PBE0-D3(BJ) predicts that the gas-phase reaction Mg(MeCp)2 → Mg(MeCp) + MeCp has a shortest Mg-C distance to the leaving ligand in the reactant of 2.310 Å, a longest magnesium-carbon distance to the departing ligand in the reactant of 2.336 Å, a total Wiberg-Mayer bond order to the dissociating ligand of 0.30, a sum of Bader atomic charges over the leaving ligand in the reactant of -0.85 e and an electronic dissociation energy to unrelaxed fragments of 347 kJ/mol.